Calculated properties

compound & space group & method & bulk elastic modulus [GPa] \\
\hline
Ba6Pd2Ag & P-31m & r²SCAN & 17 \\
Al5C3N & P63mc & r²SCAN+rVV10 & 177 \\
orthorhombic Gd3Pt & #62 & r²SCAN & 53 \\
triclinic Ag5Au3S4 & #1 & r²SCAN & 30 \\
rhombohedral AlCo4Si3 & #146 & r²SCAN & 214 \\
triclinic GeMn7Mo8O48Sr16 & #2 & r²SCAN+U & 125 \\
K3Nb(O2)4 & I-42m & r²SCAN+rVV10 & 43 \\
trigonal Ge2Te3 & #163 & r²SCAN & 11 \\